Relaxed structures from a DFT study of these cases:
- the reaction Zn(OiPr)* + F* + iPrOH(g) → Zn(OiPr)2* + HF(g) at a top Zn atom (originally bonded to 5 F) on ZnF2(110)
- the reaction Zn(OiPr)2* → Zn vacancy + Zn(OiPr)2(g) at a top Zn atom (originally bonded to 5 F) on ZnF2(110)
- the reaction Zn* + 2 F* → Zn vacancy + ZnF2(g) at a top Zn atom (originally bonded to 5 F) on ZnF2(110)
- the reaction Zn* + 2 F* + 2 iPrOH(g) → Zn vacancy + Zn(OiPr)2(g) + 2 HF(g) at a top Zn atom (originally bonded to 5 F) on ZnF2(110)
- the vacancy left by removing a top Zn atom (originally bonded to 5 F) and 2 F on ZnF2(110)
- the etch reaction ZnF2(s) + 2 iPrOH(g) → Zn(OiPr)2(g) + 2 HF(g) of bulk ZnF2 (P42/mnm)
- a top Zn atom (originally bonded to 5 F) carrying 1 OiPr (the surface has 1 F fewer) on ZnF2(110)
- a top Zn atom (originally bonded to 5 F) carrying 2 OiPr (the surface has 2 F fewer) on ZnF2(110)

They can include metastable forms and reference structures, such as a clean host or a free molecule. Learned potentials proposed many of the starting structures, and made any amorphous part.

A slab (C6F94H14O2Zn48), relaxed in r2SCAN+rVV10 with the first 40 atoms held:
164
Lattice="13.2354 0 0 6.6177 12.4841 0 0 0 30" pbc="T T F"
F 0.038 0 6
F 6.654 0 6
F 6.655 3.121 6
F 13.273 3.121 6
F 6.655 6.242 6
F 13.272 6.242 6
F 6.656 9.364 6
F 13.272 9.363 6
F 4.474 1.561 6.997
F 11.092 1.561 6.997
F 4.474 4.682 6.997
F 11.091 4.682 6.997
F 4.474 7.803 6.997
F 11.091 7.803 6.997
F 11.091 10.924 6.997
F 17.709 10.924 6.997
Zn 6.56 1.561 7.133
Zn 13.178 1.561 7.133
Zn 6.56 4.682 7.133
Zn 13.178 4.682 7.133
Zn 6.56 7.803 7.133
Zn 13.178 7.803 7.133
Zn 6.56 10.924 7.133
Zn 13.178 10.924 7.133
F 2.024 1.561 7.246
F 8.642 1.561 7.245
F 8.642 4.682 7.246
F 15.259 4.682 7.246
F 8.642 7.803 7.246
F 15.259 7.803 7.245
F 8.642 10.924 7.246
F 15.259 10.924 7.246
Zn 3.267 0 7.312
Zn 9.885 0 7.311
Zn 3.267 3.121 7.311
Zn 9.884 3.121 7.311
Zn 9.884 6.242 7.312
Zn 16.502 6.242 7.311
Zn 9.884 9.363 7.312
Zn 16.502 9.363 7.311
F 6.446 0.005 8.554
F 13.065 -0.001 8.554
F 6.454 3.123 8.567
F 13.066 3.12 8.553
F 6.463 6.244 8.573
F 13.077 6.24 8.55
F 6.455 9.362 8.562
F 13.069 9.364 8.551
F 3.429 0 9.26
F 10.049 0.008 9.258
F 3.445 3.122 9.262
F 10.033 3.139 9.271
F 3.44 6.243 9.261
F 10.039 6.246 9.281
F 10.031 9.343 9.27
F 16.684 9.356 9.259
F 1.329 1.562 10.404
F 7.935 1.562 10.427
F 7.95 4.682 10.417
F 14.574 4.669 10.389
F 7.955 7.8 10.424
F 14.576 7.81 10.393
F 7.938 10.93 10.414
F 14.563 10.926 10.388
Zn 13.234 0.007 10.541
Zn 13.243 3.124 10.545
Zn 13.266 6.241 10.537
Zn 13.25 9.362 10.544
Zn 9.926 10.91 10.544
Zn 16.554 10.922 10.538
Zn 13.235 12.479 10.542
Zn 3.319 1.561 10.551
Zn 9.924 1.58 10.554
Zn 6.634 3.132 10.573
Zn 3.33 4.68 10.55
Zn 9.942 4.699 10.591
Zn 6.659 6.241 10.597
Zn 9.949 7.788 10.605
Zn 16.569 7.798 10.558
Zn 6.64 9.356 10.556
F 5.31 1.573 10.715
F 11.913 1.572 10.684
F 5.322 4.701 10.733
F 11.927 4.694 10.694
F 5.327 7.787 10.734
F 11.933 7.793 10.681
F 11.914 10.913 10.68
F 18.547 10.911 10.707
F 9.789 0.001 11.806
F 3.203 3.123 11.841
F 16.424 6.233 11.833
F 16.422 9.364 11.829
F 9.815 12.479 11.824
F 9.786 3.135 11.866
F 9.708 6.235 11.911
F 9.783 9.369 11.859
F 0.172 0.034 12.536
F 13.435 3.117 12.542
F 13.523 6.235 12.521
F 13.45 9.385 12.539
F 13.388 12.446 12.54
F 6.865 3.166 12.585
F 6.969 6.234 12.641
F 6.89 9.33 12.564
F 11.261 7.754 13.547
F 11.23 4.751 13.674
F 4.628 7.779 13.741
F 17.82 10.966 13.712
Zn 9.932 0.004 13.75
F 4.575 1.521 13.78
F 11.176 1.576 13.806
Zn 3.388 3.131 13.79
Zn 9.928 3.169 13.822
F 4.636 4.689 13.831
Zn 3.375 6.237 13.782
Zn 9.98 9.323 13.812
Zn 16.638 9.349 13.777
Zn 9.916 12.479 13.771
Zn 6.644 1.528 13.917
Zn 13.284 4.696 13.918
Zn 9.863 6.247 13.895
Zn 13.289 7.787 13.903
F 11.173 10.906 13.897
Zn 6.644 10.955 13.916
F 8.701 1.517 14.043
Zn 13.268 1.582 13.964
Zn 6.772 7.831 14.01
Zn 13.291 10.901 13.978
F 2.136 1.591 14.147
Zn 6.78 4.671 14.094
F 15.4 4.677 14.142
F 15.407 7.805 14.144
F 8.697 10.958 14.057
F 15.396 10.89 14.159
O 8.895 7.899 14.649
O 8.844 4.613 14.705
F 6.27 9.408 15.046
F 13.15 0.015 15.098
F 6.383 3.048 15.097
F 13.124 3.153 15.096
F 13.175 6.244 15.085
F 13.134 9.322 15.091
F 13.183 12.466 15.103
F 6.458 6.292 15.152
H 10.958 3.238 15.84
H 11.019 6.796 15.946
C 9.114 7.922 16.117
H 11.202 8.527 16.146
H 9.421 2.334 16.179
C 9.177 4.481 16.16
H 9.3 10.063 16.34
C 10.007 3.233 16.391
H 9.801 5.342 16.396
C 10.578 7.674 16.431
H 8.482 7.12 16.505
H 7.645 9.464 16.554
C 8.692 9.24 16.73
H 7.306 5.333 16.859
H 7.394 3.572 16.972
C 7.965 4.494 17.066
H 10.301 3.178 17.441
H 10.698 7.531 17.508
H 8.872 9.194 17.806
H 8.322 4.581 18.095

A slab (C6F94H14O2Zn48), relaxed in r2SCAN+rVV10 with the first 40 atoms held:
164
Lattice="13.2354 0 0 6.6177 12.4841 0 0 0 30" pbc="T T F"
F 0.038 0 6
F 6.654 0 6
F 6.655 3.121 6
F 13.273 3.121 6
F 6.655 6.242 6
F 13.272 6.242 6
F 6.656 9.364 6
F 13.272 9.363 6
F 4.474 1.561 6.997
F 11.092 1.561 6.997
F 4.474 4.682 6.997
F 11.091 4.682 6.997
F 4.474 7.803 6.997
F 11.091 7.803 6.997
F 11.091 10.924 6.997
F 17.709 10.924 6.997
Zn 6.56 1.561 7.133
Zn 13.178 1.561 7.133
Zn 6.56 4.682 7.133
Zn 13.178 4.682 7.133
Zn 6.56 7.803 7.133
Zn 13.178 7.803 7.133
Zn 6.56 10.924 7.133
Zn 13.178 10.924 7.133
F 2.024 1.561 7.246
F 8.642 1.561 7.245
F 8.642 4.682 7.246
F 15.259 4.682 7.246
F 8.642 7.803 7.246
F 15.259 7.803 7.245
F 8.642 10.924 7.246
F 15.259 10.924 7.246
Zn 3.267 0 7.312
Zn 9.885 0 7.311
Zn 3.267 3.121 7.311
Zn 9.884 3.121 7.311
Zn 9.884 6.242 7.312
Zn 16.502 6.242 7.311
Zn 9.884 9.363 7.312
Zn 16.502 9.363 7.311
F 6.446 0.002 8.554
F 6.453 3.123 8.563
F 13.068 3.121 8.552
F 6.462 6.243 8.572
F 13.075 6.243 8.552
F 6.455 9.363 8.564
F 13.068 9.364 8.554
F 19.681 12.482 8.553
F 3.445 3.124 9.26
F 10.038 3.146 9.265
F 3.44 6.242 9.261
F 10.039 6.249 9.283
F 10.034 9.34 9.274
F 16.68 9.361 9.261
F 10.049 12.477 9.259
F 16.67 12.482 9.257
F 1.328 1.56 10.395
F 7.937 1.558 10.408
F 7.951 4.683 10.417
F 14.574 4.675 10.392
F 7.955 7.8 10.418
F 14.574 7.809 10.392
F 7.941 10.928 10.416
F 14.564 10.926 10.4
Zn 0.002 0.005 10.539
Zn 3.318 1.558 10.543
Zn 9.927 1.574 10.529
Zn 13.246 3.125 10.543
Zn 13.265 6.242 10.541
Zn 13.248 9.36 10.545
Zn 13.236 12.48 10.544
Zn 6.636 3.128 10.563
Zn 3.331 4.682 10.554
Zn 9.943 4.711 10.594
Zn 6.657 6.243 10.593
Zn 9.943 7.783 10.615
Zn 16.568 7.801 10.554
Zn 6.641 9.356 10.563
Zn 9.929 10.904 10.55
Zn 16.555 10.924 10.551
F 5.31 1.571 10.71
F 11.916 1.571 10.682
F 5.324 4.696 10.732
F 11.928 4.695 10.689
F 5.325 7.79 10.73
F 11.928 7.79 10.699
F 11.917 10.914 10.686
F 18.548 10.912 10.713
F 9.803 0.015 11.817
F 3.189 3.118 11.832
F 9.777 3.122 11.833
F 16.433 6.241 11.833
F 16.421 9.364 11.833
F 9.806 12.478 11.82
F 9.708 6.237 11.936
F 9.787 9.36 11.871
F 0.176 0.033 12.535
F 13.441 3.117 12.538
F 13.521 6.242 12.528
F 13.443 9.37 12.539
F 13.409 12.463 12.542
F 6.872 3.145 12.573
F 6.969 6.244 12.626
F 6.901 9.333 12.568
F 11.243 4.744 13.609
F 11.239 7.733 13.653
F 17.818 10.971 13.739
Zn 9.945 0.021 13.763
F 4.588 1.534 13.777
F 11.188 1.606 13.843
Zn 3.37 3.131 13.781
Zn 9.957 3.184 13.767
F 4.635 4.666 13.777
Zn 3.413 6.244 13.781
F 4.635 7.813 13.759
Zn 9.946 9.316 13.825
Zn 16.619 9.36 13.782
F 11.193 10.9 13.825
Zn 9.952 12.475 13.765
Zn 6.655 1.533 13.937
Zn 13.291 4.706 13.923
Zn 9.864 6.229 13.942
Zn 13.295 7.781 13.916
Zn 6.656 10.965 13.914
Zn 13.291 1.587 13.962
Zn 6.776 4.662 14.03
Zn 6.777 7.829 14.045
Zn 13.29 10.903 13.962
F 8.726 1.54 14.091
F 2.152 1.578 14.14
F 15.41 4.699 14.144
F 15.414 7.794 14.145
F 15.39 10.91 14.144
F 8.72 10.968 14.107
O 8.838 4.583 14.67
O 8.847 7.872 14.677
F 13.151 0.028 15.094
F 6.407 3.067 15.107
F 13.192 3.159 15.093
F 6.376 6.244 15.109
F 13.126 6.244 15.098
F 13.184 9.327 15.092
F 6.341 9.437 15.06
F 13.167 12.462 15.102
H 11.156 8.854 15.836
H 11.095 3.457 15.875
H 8.638 3.004 15.974
C 8.973 4.04 16.062
C 9.176 7.94 16.133
H 9.803 10.004 16.17
H 9.615 6.967 16.379
C 10.22 9.012 16.381
C 10.429 4.08 16.482
H 10.835 5.097 16.457
H 7.046 4.771 16.738
H 7.157 7.482 16.783
H 7.596 9.192 16.895
C 7.965 8.174 17.007
C 8.075 4.708 17.076
H 8.424 5.701 17.349
H 10.497 9.022 17.437
H 10.518 3.713 17.506
H 8.094 4.092 17.977
H 8.266 8.024 18.047

A slab (C6F94H14O2Zn48), relaxed in r2SCAN+rVV10 with the first 40 atoms held:
164
Lattice="13.2354 0 0 6.6177 12.4841 0 0 0 30" pbc="T T F"
F 0.038 0 6
F 6.654 0 6
F 6.655 3.121 6
F 13.273 3.121 6
F 6.655 6.242 6
F 13.272 6.242 6
F 6.656 9.364 6
F 13.272 9.363 6
F 4.474 1.561 6.997
F 11.092 1.561 6.997
F 4.474 4.682 6.997
F 11.091 4.682 6.997
F 4.474 7.803 6.997
F 11.091 7.803 6.997
F 11.091 10.924 6.997
F 17.709 10.924 6.997
Zn 6.56 1.561 7.133
Zn 13.178 1.561 7.133
Zn 6.56 4.682 7.133
Zn 13.178 4.682 7.133
Zn 6.56 7.803 7.133
Zn 13.178 7.803 7.133
Zn 6.56 10.924 7.133
Zn 13.178 10.924 7.133
F 2.024 1.561 7.246
F 8.642 1.561 7.245
F 8.642 4.682 7.246
F 15.259 4.682 7.246
F 8.642 7.803 7.246
F 15.259 7.803 7.245
F 8.642 10.924 7.246
F 15.259 10.924 7.246
Zn 3.267 0 7.312
Zn 9.885 0 7.311
Zn 3.267 3.121 7.311
Zn 9.884 3.121 7.311
Zn 9.884 6.242 7.312
Zn 16.502 6.242 7.311
Zn 9.884 9.363 7.312
Zn 16.502 9.363 7.311
F 6.467 0.001 8.557
F 6.464 3.127 8.554
F 13.085 3.12 8.56
F 6.469 6.239 8.564
F 13.09 6.245 8.559
F 6.478 9.363 8.567
F 13.093 9.364 8.554
F 19.706 12.48 8.557
F 10.02 0 9.261
F 3.391 3.128 9.261
F 9.975 3.145 9.271
F 3.386 6.241 9.265
F 9.989 6.243 9.284
F 10.009 9.343 9.276
F 16.621 9.367 9.263
F 9.99 12.468 9.26
F 14.558 10.937 10.441
F 1.298 1.578 10.485
Zn 3.289 1.556 10.535
F 7.93 1.569 10.465
Zn 9.916 1.573 10.541
Zn 6.585 3.119 10.54
F 7.919 4.681 10.511
F 14.539 4.668 10.476
F 7.952 7.79 10.463
F 14.55 7.79 10.472
Zn 13.245 9.368 10.546
F 7.934 10.925 10.471
Zn 19.842 12.482 10.548
Zn 6.607 0 10.558
F 5.278 1.546 10.623
F 11.903 1.551 10.632
Zn 13.195 3.127 10.572
Zn 3.292 4.685 10.564
Zn 9.897 4.706 10.608
F 11.888 4.689 10.627
Zn 13.217 6.235 10.561
Zn 6.605 6.257 10.567
Zn 9.941 7.78 10.611
Zn 16.54 7.807 10.555
Zn 6.636 9.353 10.579
Zn 9.924 10.898 10.566
Zn 16.549 10.929 10.557
F 5.283 4.698 10.67
F 5.291 7.822 10.652
F 11.923 7.816 10.66
F 11.91 10.913 10.663
F 18.538 10.906 10.685
F 3.241 0 11.822
F 9.839 0.011 11.841
F 3.219 3.111 11.837
F 16.462 6.252 11.848
F 16.46 9.371 11.846
F 9.946 3.112 11.861
F 9.798 9.345 11.885
F 9.915 6.244 11.953
F 0.083 0.017 12.549
F 6.628 3.07 12.53
F 13.418 9.393 12.544
F 13.188 3.161 12.598
F 13.273 6.173 12.563
F 6.725 6.336 12.567
F 6.823 9.32 12.597
F 13.342 12.483 12.562
F 8.623 4.698 13.697
F 11.266 7.778 13.742
Zn 9.943 0.019 13.79
Zn 3.27 3.124 13.791
Zn 9.951 3.173 13.808
Zn 3.343 6.255 13.802
Zn 9.914 9.3 13.843
Zn 16.617 9.371 13.795
Zn 9.98 12.472 13.767
F 4.549 4.657 13.868
Zn 6.611 4.666 13.876
F 4.602 7.806 13.938
Zn 13.293 7.829 13.909
Zn 6.66 10.939 13.946
F 11.189 10.9 13.855
F 17.825 10.949 13.851
F 2.105 1.53 14.004
F 4.553 1.575 13.959
Zn 6.638 1.561 13.983
F 8.73 1.585 14.041
F 11.195 1.555 13.981
Zn 13.267 1.554 13.978
Zn 9.958 6.218 13.984
F 15.373 7.837 14.048
Zn 13.274 10.926 13.98
F 8.719 10.956 14.015
Zn 13.164 4.693 14.058
F 15.334 4.708 14.056
Zn 6.768 7.796 14.09
F 15.376 10.929 14.125
O 11.043 4.621 14.661
O 8.869 7.788 14.696
F 6.581 0.001 15.129
F 6.635 3.141 15.104
F 6.464 6.165 15.104
F 13.361 6.313 15.106
F 6.508 9.413 15.143
F 13.158 9.363 15.116
F 19.835 12.479 15.133
F 13.422 3.097 15.151
H 8.868 3.408 15.918
H 10.78 9.405 15.894
H 11.354 3.175 16.095
C 10.928 4.182 16.088
C 9.212 7.895 16.148
H 9.116 10.048 16.234
H 9.979 7.132 16.322
H 8.977 5.092 16.412
C 9.833 9.247 16.434
C 9.469 4.12 16.495
H 12.816 4.92 16.841
H 11.512 6.094 16.941
H 7.565 6.673 16.856
C 11.752 5.033 17.026
H 7.293 8.414 16.975
C 8.041 7.627 17.065
H 9.402 3.801 17.536
H 10.109 9.312 17.489
H 11.543 4.713 18.048
H 8.413 7.616 18.092
